alpha-TiNBr (space group Pmmn) by r²SCAN and r²SCAN+rVV10 -> static εr 37.0
YMnGeO5 (space group P-1) by r²SCAN+U -> phonon cutoff frequency 846 cm⁻¹, highest LO phonon frequency at Γ 823 cm⁻¹, ⟨ωph⟩ 377 cm⁻¹, Debye temperature θD from the average phonon frequency 724 K, largest gap in the phonon spectrum 19 cm⁻¹, zero-point energy 70.2 meV per atom
SrPt5 (space group P6/mmm) by r2SCAN meta-GGA -> pressure coefficient dω/dp of the highest optical phonon 3.5 cm-1/GPa, mode Grüneisen parameter γ of the highest optical phonon 2.87, minimum mode Grüneisen parameter γ_min (ω ≥ 50 cm-1) -0.9, elastic bulk modulus 172 GPa
Tl4GeS4 (space group Cc), free carriers (electrons) by r²SCAN + SOC -> peak thermoelectric power factor per relaxation time at 300 K 11 ×10¹⁰ W/(m K² s), peak thermoelectric power factor per relaxation time at 600 K 22 ×10¹⁰ W/(m K² s), peak thermoelectric power factor per relaxation time at 900 K 26 ×10¹⁰ W/(m K² s)
Mg2ZnO3 (space group Cc) by r2SCAN meta-GGA -> static εr 6.5
Ba3Hf2O5S2 (space group I4/mmm), at 300 K by r2SCAN meta-GGA -> κph 4.8 W m-1 K-1, isotope-pure lattice thermal conductivity (LTC) 4.8 W m-1 K-1, lattice thermal conductivity κL for 100 nm grains 3.4 W m-1 K-1, lattice thermal diffusivity 2.4 mm²/s, constant-volume volumetric heat capacity ρc_v 1.98 MJ/(m³ K), heat-capacity-weighted anharmonic linewidth (% of frequency) 2.0
Bi3FeO7 (space group P2_1), at 300 K by r²SCAN+U -> lattice thermal conductivity κL in the a direction 1.9 W m-1 K-1, lattice contribution to the b-axis thermal conductivity 2.2 W m-1 K-1, lattice thermal conductivity κl in the c direction 1.6 W m-1 K-1
SrAlSi (space group P-6m2) by r2SCAN meta-GGA -> elastic compliance sum S11 + S12 at 0 K 5.82 1/TPa, s13(0 K) -1.62 1/TPa, s33(0 K) 14.3 1/TPa
topaz (Al2SiO4F2) by r2SCAN meta-GGA (remark: without LO-TO splitting) -> top zone-centre optical mode 1013 cm⁻¹
sillenite-type Bi12SiO20 by r2SCAN meta-GGA (remark: signs depend on the cell's orientation) -> r41 Pockels coefficient 3.37 pm/V
Na5AmO6 (space group C2/m), at 300 K by r2SCAN meta-GGA -> lattice thermal conductivity κL in the a direction 2.5 W m-1 K-1, lattice contribution to the b-axis thermal conductivity 2.5 W m-1 K-1, lattice thermal conductivity κl in the c direction 2.8 W m-1 K-1
KMgSb (space group P4/nmm), at 600 K by r²SCAN+rVV10 -> 50% quantile of the κL-weighted phonon frequency distribution for a 100 nm grain size 57 cm⁻¹, 90% quantile of the κL-weighted phonon frequency distribution for a 100 nm grain size 115 cm⁻¹
Rb2GeSi3O9 (space group P6_3/m), at 600 K by r2SCAN meta-GGA -> κph 2.5 W m-1 K-1, isotope-pure lattice thermal conductivity (LTC) 2.5 W m-1 K-1, lattice thermal conductivity κL for 100 nm grains 2.2 W m-1 K-1, lattice thermal diffusivity 0.89 mm²/s, constant-volume volumetric heat capacity ρc_v 2.76 MJ/(m³ K), heat-capacity-weighted anharmonic linewidth (% of frequency) 3.6
ScIn3S6 (space group R3), at 600 K by r2SCAN meta-GGA -> median mean free path of heat-carrying phonons 24 nm, median vg (heat carriers) 2.4 km/s, median relaxation time τ of the heat carriers 8.0 ps
V3Sn (space group Pm-3n), at 600 K by r2SCAN meta-GGA -> cutoff frequency for 50% of the phonon heat transport 78 cm⁻¹, cutoff frequency for 90% of the phonon heat transport 200 cm⁻¹
Fe(H2PO4)2·2H2O (space group P2_1/c) by r²SCAN+U+rVV10 and HSE06 -> highest LO frequency of the IR-active modes 3411 cm⁻¹
SrLaCoO4 (space group I4mm), at 300 K by r²SCAN+U -> 50% quantile of the κL-weighted phonon frequency distribution for a 100 nm grain size 99 cm⁻¹, 90% quantile of the κL-weighted phonon frequency distribution for a 100 nm grain size 299 cm⁻¹
MgZnGeO4 (space group P4_122) by r2SCAN meta-GGA (remark: signs depend on the cell's orientation) -> ionic contribution to the electro-optic coefficient r41 0.00 pm/V
chalcopyrite CdSiAs2 (space group I-42d) by r2SCAN meta-GGA -> elastic compliance sum S11 + S12 at 0 K 11.6 1/TPa, s13(0 K) -7.13 1/TPa, s33(0 K) 20.2 1/TPa
Sm2SiO4Te (space group Pbcm) by r2SCAN meta-GGA -> mean Sm on-site force constant 164 N/m, mean Si on-site force constant 694 N/m, mean O on-site force constant 261 N/m, mean Te on-site force constant 104 N/m
GeSb2Se4 (space group R-3m) by r²SCAN + SOC (remark: The undoped crystal's own electrons and holes change the coefficient by 10 μV/K or more up to 10¹⁹ per cm³ at 600 K and up to 10¹⁹ at 900 K, and the second set's often at heavier doping and lower temperature too. Those values hang on the gap, and on giving electrons and holes the same relaxation time. r2SCAN usually makes a gap too narrow. HSE06 gives these bands a gap of 0.30 eV) -> undoped Seebeck coefficient at 300 K in the density-of-states scattering model -36 μV/K, undoped Seebeck coefficient at 600 K in the density-of-states scattering model -29 μV/K, undoped Seebeck coefficient at 900 K in the density-of-states scattering model -40 μV/K
o-LiBH4, free carriers (electrons) by HSE06 + SOC -> peak thermoelectric power factor per relaxation time at 300 K 29 ×10¹⁰ W/(m K² s), peak thermoelectric power factor per relaxation time at 600 K 57 ×10¹⁰ W/(m K² s), peak thermoelectric power factor per relaxation time at 900 K 65 ×10¹⁰ W/(m K² s)
LaY2In3Te6 (space group C2/m), free carriers (electrons) by HSE06 + SOC -> thermoelectric power at 900 K and a carrier density of 1e+18 cm⁻³ 59 μV/K, thermoelectric power at 900 K and a carrier density of 1e+19 cm⁻³ -61 μV/K, thermoelectric power at 900 K and a carrier density of 1e+20 cm⁻³ -286 μV/K, thermoelectric power at 900 K and a carrier density of 1e+21 cm⁻³ -126 μV/K
Bi2SeS2 (space group R-3m), at 300 K by r²SCAN+rVV10 -> median mean free path of heat-carrying phonons 32 nm, median vg (heat carriers) 1.6 km/s, median relaxation time τ of the heat carriers 17 ps